{"formula": "Al₅Ba₅Si", "sg": "P6̄m2, no. 187", "case": "La_Ba (5-fold site), on 1 of 15 sublattice sites", "xc": "r2SCAN", "density of states within about 0.4 eV of the Fermi level [states/eV per atom]": 0.377}
{"formula": "MoSi2-type AlAu₂", "sg": "I4/mmm, no. 139", "case": "Sn_Al, on 1 of 16 sublattice sites", "xc": "MS-B86bl", "density of states within about 0.4 eV of the Fermi level [states/eV per atom]": 0.235}
{"formula": "In₂YBa", "sg": "P4/mmm, no. 123", "xc": "HSE06", "density of states within about 0.4 eV of the Fermi level [states/eV per atom]": 0.535}
{"formula": "SnTa₂Se₄", "sg": "Cm, no. 8", "case": "Ta_Se (q = 0) (3-fold site), periodic cell with 35 atoms", "xc": "PBEsol", "density of states within about 0.4 eV of the Fermi level [states/eV per atom]": 0.321}
{"formula": "Al₅N₄As", "sg": "Cm, no. 8", "case": "C_N (site 1 of 2), on 1 of 12 sublattice sites", "xc": "optB86b-vdW", "density of states within about 0.4 eV of the Fermi level [states/eV per atom]": 0.047}
{"formula": "D019 InNi₃", "case": "Sn_Ni, on 1 of 18 sublattice sites", "xc": "r2SCAN+rVV10", "density of states within about 0.4 eV of the Fermi level [states/eV per atom]": 0.915, "largest spin moment on one atom [μB]": 0.000}
{"formula": "IrRhNi2", "sg": "P4mm", "case": "Cu substituting for Ni (next to 4 Ir and 8 Ni), 1 in 16", "xc": "r2SCAN", "density of states within about 0.4 eV of the Fermi level [states/eV per atom]": 1.282, "spin polarisation near the Fermi level [%]": -22.54, "net spin moment of the cell [μB]": 11.77, "largest spin moment on one atom [μB]": 0.786}
{"formula": "ZrHfSe₂Te₂", "sg": "Pm, no. 6", "case": "Se_Te (q = 0) (site 1 of 4), periodic cell with 24 atoms", "xc": "rVV10", "density of states within about 0.4 eV of the Fermi level [states/eV per atom]": 0.218}